1. GaAg2SrSi (I4mm): DFT-r2SCAN (remark: metallic, and in good metals electrons carry most of the heat) κ_el at 300 K from the Wiedemann–Franz relation 48 W/m-K, K/G 2.03, longitudinal wave velocity 4.28 km/s, v_t 2.33 km/s, mean sound speed 2.60 km/s, Debye temperature (Θ_D) 281 K, κ_ph,min 0.65 W/m-K
2. Rh7Ru (Fm-3m): DFT-r2SCAN (remark: metallic, and in good metals electrons carry most of the heat) κ_el at 300 K from the Wiedemann–Franz relation 100 W/m-K, K/G 1.71, longitudinal wave velocity 6.44 km/s, v_t 3.69 km/s, mean sound speed 4.10 km/s, Debye temperature (Θ_D) 511 K, κ_ph,min 1.3 W/m-K
3. ZrSc8N6 (R-3): DFT-r2SCAN (remark: metallic, and in good metals electrons carry most of the heat) κ_el at 300 K from the Wiedemann–Franz relation 30 W/m-K, K/G 1.71, longitudinal wave velocity 7.55 km/s, v_t 4.33 km/s, mean sound speed 4.81 km/s, Debye temperature (Θ_D) 591 K, κ_ph,min 1.5 W/m-K
4. CrAuTe4 (P2/m): r²SCAN+rVV10 (remark: metallic, and in good metals electrons carry most of the heat) carrier thermal conductivity LσT at 300 K calculated with PBEsol 7.3 W/m-K, K/G 1.46, longitudinal wave velocity 3.08 km/s, v_t 1.84 km/s, mean sound speed 2.04 km/s, Debye temperature (Θ_D) 201 K, κ_ph,min 0.41 W/m-K